{"formula": "gaseous BiBr2⁻", "case": "triplet, anion of: bismuth dibromide", "xc": "ωB97X-D3(BJ)", "vibrational wavenumber in the harmonic approximation (mode 1 out of 4, lowest first) [1/cm]": 28, "vibrational wavenumber in the harmonic approximation (mode 2 out of 4, lowest first) [1/cm]": 32, "vibrational wavenumber in the harmonic approximation (mode 3 out of 4, lowest first) [1/cm]": 143, "vibrational wavenumber in the harmonic approximation (mode 4 out of 4, lowest first) [1/cm]": 153}
{"formula": "(2×1)-reconstructed Si(100) surface with each dimer atom capped by a single H", "case": "band of the Si-H stretch of SiH bonded to three Si (one mode per cell) at the reacting site before the step Si-H* + AlMe3 → Si-AlMe2* + CH4, computational cell 1.2 nm² in area", "xc": "r2SCAN+rVV10", "harmonic wavenumber [1/cm]": 2156, "anharmonic wavenumber estimated from a Morse potential [1/cm]": 2075, "harmonic wavenumber with deuterium substituted for hydrogen [1/cm]": 1551}
{"formula": "otherwise H-covered 3C-SiC(001)-2×1", "case": "band of the Si-H stretch of SiH bonded to two C and Si (one mode per cell) at the reacting site after the step C2H2(g) → C2H2* (at the two atoms of one dimer (bare Si and bare Si)), computational cell 1.5 nm² in area", "xc": "rev-vdW-DF2", "remark": "the product may have lower forms", "harmonic wavenumber [1/cm]": 2083}
{"formula": "OH-terminated α-cristobalite SiO₂(101) with 4.9 single Si-OH groups per nm²", "case": "band of the rock of CH3 bonded to N (the 3rd highest in wavenumber of 5 such; 2 modes per cell) at the reacting site after the step O-H* + SiMe2(NMe2)2 → O-SiMe(NMe2)2* + CH4, computational cell 1.6 nm² in area", "xc": "rev-vdW-DF2", "remark": "such values missed their lab check in r2SCAN+rVV10; the product may have lower forms", "intensity-weighted centroid of the harmonic frequencies [1/cm]": 1141}
{"formula": "beta-Ga2O3", "sg": "C2/m", "case": "C on O's site next to Mg on Ga's site, charge +2, at a 6-fold site of Ga and a 3-fold site of O, C1 symmetry, local vibrational mode: the highest of 2, mainly a stretch of O-C", "xc": "RPBE at r2SCAN's lattice", "remark": "its lab check passed, but had no case like this", "harmonic wavenumber [1/cm]": 1074}
{"formula": "zinc-blende indium monophosphide", "case": "substitutional C on the P site neighboring substitutional S on the P site (CP–SP), charge 0, Cs symmetry, local vibrational mode: the 2nd highest of 3", "xc": "HSE06 at r2SCAN's lattice", "harmonic vibrational frequency (64-site supercell, single k-point) [1/cm]": 537}
{"formula": "(0001)-oriented β-Si₃N₄ with 6.0 NH₂ and 6.0 NH surface species per nm²", "case": "band of the antisymmetric N-H stretch of NH2 bonded to Mo (mixed with the antisymmetric N-H stretch of NH2 bonded to Si; one mode per cell) at the reacting site after the step N-MoF5* + NH3 → N-MoF4(NH2)* + HF (earlier: MoF6 binds at N-H and loses F as HF; one surface proton had also moved), computational cell 1.5 nm² in area", "xc": "r2SCAN+rVV10", "remark": "such values missed their lab check in r2SCAN+rVV10; the product may have lower forms", "harmonic wavenumber [1/cm]": 3615, "anharmonic wavenumber estimated from a Morse potential [1/cm]": 3458, "harmonic wavenumber with deuterium substituted for hydrogen [1/cm]": 2669}
{"formula": "bare (1̄11) surface of monoclinic HfO₂", "case": "band of the umbrella of CH3 bonded to Si (3 modes per cell) at the reacting site after the step SiMe3(NMe2) → SiMe3* + NMe2*, computational cell 1.3 nm² in area", "xc": "rev-vdW-DF2", "remark": "such values missed their lab check in r2SCAN+rVV10; the product may have lower forms", "intensity-weighted centroid of the harmonic frequencies [1/cm]": 1231}